First-principles data

Crystal & Case & Functional & Remark & Result \\
\hline
a free-standing (110) film of 8 cation layers cut from polar orthorhombic (Pca21) HfO2 & polar axis c, with 1 HCl taken up on each face per 36 Å² cell & r2SCAN+rVV10 & not checked against measurements & polar displacement in the middle of the film as a fraction of the bulk value, along the bulk displacement direction 93 %; magnitude of the in-plane cation off-centering relative to the anions at the slab center 0.266 Å; magnitude of the out-of-plane cation–anion polar displacement at the film center 0.000 Å \\
polar o-phase (Pca21) Hf$_{0.5}$Zr$_{0.5}$O$_2$ (100) film with 6 layers of metal ions and vacuum on both sides & 2 NH$_3$ adsorbed for every 26 Å² of each face, alternately stacked Hf and Zr planes, polar direction parallel to c & r2SCAN+rVV10 & not checked against measurements & polar displacement in the middle of the film as a fraction of the bulk value, along the bulk displacement direction 91 %; magnitude of the in-plane cation off-centering relative to the anions at the slab center 0.263 Å; polar shift of the cation sublattice against the anion sublattice at the slab center, toward the positive face 0.008 Å \\